CH4 adsorbed on α-cristobalite SiO2(101) with 4.9 Si-CH3 per nm², coverage 0.61 per nm², intact by r2SCAN+rVV10 → E_def,surf 0.01 eV, E_def(adsorbate) 0.00 eV, interaction energy of the strained adsorbate and surface in the distortion/interaction analysis -0.14 eV, change in nonlocal dispersion energy on adsorption -0.11 eV, change in zero-point vibrational energy on adsorption 0.04 eV, maximum harmonic frequency of the adsorbate 3142 1/cm
Ti(OiPr)4 adsorbed on 4H-SiC(0001), with one OH on each top Si atom, coverage 0.56 per nm², intact by r2SCAN+rVV10 (remark: an idealized termination) → E_def,surf 0.21 eV, E_def(adsorbate) 0.09 eV, interaction energy of the strained adsorbate and surface in the distortion/interaction analysis -1.45 eV, change in nonlocal dispersion energy on adsorption -0.75 eV
MeOH adsorbed on Si(111), with one Cl on each top Si atom, coverage 0.87 per nm², intact by r2SCAN+rVV10 → E_def,surf 0.00 eV, E_def(adsorbate) 0.00 eV, interaction energy of the strained adsorbate and surface in the distortion/interaction analysis -0.22 eV, change in nonlocal dispersion energy on adsorption -0.11 eV, change in zero-point vibrational energy on adsorption 0.02 eV, maximum harmonic frequency of the adsorbate 3796 1/cm
N2O adsorbed on Cl-terminated Ge(100)-(2×1) with one Cl per dimer atom, coverage 0.78 per nm², intact by r2SCAN+rVV10 → E_def,surf 0.09 eV, E_def(adsorbate) 0.00 eV, interaction energy of the strained adsorbate and surface in the distortion/interaction analysis -0.38 eV, change in nonlocal dispersion energy on adsorption -0.21 eV, change in zero-point vibrational energy on adsorption 0.03 eV, maximum harmonic frequency of the adsorbate 2357 1/cm
trifluoroacetylacetone (enol) adsorbed on bare CoSi2(111), ending in a Si-Co-Si trilayer, coverage 0.91 per nm², intact by r2SCAN+rVV10 (remark: distant slab atoms move, so it may depend on the cell's size) → E_def,surf 0.89 eV, E_def(adsorbate) 3.15 eV, interaction energy of the strained adsorbate and surface in the distortion/interaction analysis -5.73 eV, change in nonlocal dispersion energy on adsorption -0.63 eV
SiH2I2 on an initially clean, non-crystalline InGaZnO4 surface, coverage 0.86 per nm², intact by r2SCAN+rVV10 (remark: one small patch, and a learned potential made the glass; at best metastable, as a reacted form is lower in r2SCAN+rVV10) → E_def,surf 1.54 eV, E_def(adsorbate) 2.54 eV, interaction energy of the strained adsorbate and surface in the distortion/interaction analysis -5.83 eV, change in nonlocal dispersion energy on adsorption -0.58 eV, change in zero-point vibrational energy on adsorption 0.04 eV, maximum harmonic frequency of the adsorbate 2254 1/cm
Al(NMe2)3 adsorbed on fluorinated α-Al2O3(0001), with 15.3 bridging F per nm², coverage 0.73 per nm², intact by r2SCAN+rVV10 → E_def,surf 0.00 eV, E_def(adsorbate) 0.03 eV, interaction energy of the strained adsorbate and surface in the distortion/interaction analysis -0.64 eV, change in nonlocal dispersion energy on adsorption -0.51 eV
SiMe3(NMe2) adsorbed on bare Ta(110), coverage 0.81 per nm², intact by r2SCAN+rVV10 → E_def,surf 0.39 eV, E_def(adsorbate) 0.36 eV, interaction energy of the strained adsorbate and surface in the distortion/interaction analysis -1.97 eV, change in nonlocal dispersion energy on adsorption -0.65 eV
H2S at the β-Si3N4(0001) surface with Cl and NH densities of 6.0 and 6.0 per nm², coverage 0.67 per nm², intact by r2SCAN+rVV10 → E_def,surf 0.00 eV, E_def(adsorbate) 0.00 eV, interaction energy of the strained adsorbate and surface in the distortion/interaction analysis -0.16 eV, change in nonlocal dispersion energy on adsorption -0.09 eV, change in zero-point vibrational energy on adsorption 0.03 eV, maximum harmonic frequency of the adsorbate 2706 1/cm
MeSH adsorbed on bare C54-TiSi2(001), coverage 0.64 per nm², intact by r2SCAN+rVV10 (remark: the thin slab distorts; the surface is metastable, as it has a lower form) → E_def,surf 0.03 eV, E_def(adsorbate) 0.01 eV, interaction energy of the strained adsorbate and surface in the distortion/interaction analysis -1.21 eV, change in nonlocal dispersion energy on adsorption -0.24 eV, change in zero-point vibrational energy on adsorption 0.04 eV, maximum harmonic frequency of the adsorbate 3140 1/cm
pyridine adsorbed on hydroxylated wurtzite ZnO(0001), with 5.6 bridging OH per nm², coverage 0.92 per nm², intact by r2SCAN+rVV10 (remark: the slab has an unscreened polarization field; a bond of the surface opens) → E_def,surf 0.58 eV, E_def(adsorbate) 0.02 eV, interaction energy of the strained adsorbate and surface in the distortion/interaction analysis -1.47 eV, change in nonlocal dispersion energy on adsorption -0.36 eV
SiMe2(NMe2)2 adsorbed on bare TiN(100), coverage 0.86 per nm², intact by r2SCAN+rVV10 → E_def,surf 0.16 eV, E_def(adsorbate) 0.66 eV, interaction energy of the strained adsorbate and surface in the distortion/interaction analysis -2.24 eV, change in nonlocal dispersion energy on adsorption -0.85 eV
AlMe3 adsorbed on fluorinated monoclinic HfO2(001), with 7.6 bridging F per nm², coverage 0.95 per nm², intact by r2SCAN+rVV10 (remark: one of several forms of this termination; the surface is metastable, as it has a lower form) → E_def,surf 0.59 eV, E_def(adsorbate) 0.98 eV, interaction energy of the strained adsorbate and surface in the distortion/interaction analysis -3.34 eV, change in nonlocal dispersion energy on adsorption -0.41 eV
EtOH adsorbed on GaN(0001), with OH on three in four of the top Ga atoms and H2O on the rest, coverage 0.95 per nm², intact by r2SCAN+rVV10 (remark: the slab has an unscreened polarization field; the surface is metastable, as it has a lower form) → E_def,surf 0.58 eV, E_def(adsorbate) 0.06 eV, interaction energy of the strained adsorbate and surface in the distortion/interaction analysis -1.43 eV, change in nonlocal dispersion energy on adsorption -0.20 eV
MoO2Cl2 adsorbed on bare MgO(100), coverage 0.71 per nm², intact by r2SCAN+rVV10 (remark: a bond of the surface opens) → E_def,surf 1.25 eV, E_def(adsorbate) 1.65 eV, interaction energy of the strained adsorbate and surface in the distortion/interaction analysis -4.73 eV, change in nonlocal dispersion energy on adsorption -0.36 eV, change in zero-point vibrational energy on adsorption 0.04 eV, maximum harmonic frequency of the adsorbate 962 1/cm
H2O over Pt(111) partly covered by a (2×2) O adlayer of one-quarter monolayer in fcc threefold hollows, coverage 0.94 per nm², intact by r2SCAN+rVV10 → E_def,surf 0.04 eV, E_def(adsorbate) 0.01 eV, interaction energy of the strained adsorbate and surface in the distortion/interaction analysis -0.67 eV, change in nonlocal dispersion energy on adsorption -0.17 eV, change in zero-point vibrational energy on adsorption 0.09 eV, maximum harmonic frequency of the adsorbate 3778 1/cm